| compound | symmetry | case | functional | density of states at the Fermi level [states/(eV atom)] |
|---|---|---|---|---|
| iridium | No. 225 | ruthenium atoms randomly occupying iridium lattice sites, concentration of 25.0 per 100 host sites | LDA on PBEsol geometries | 0.90 |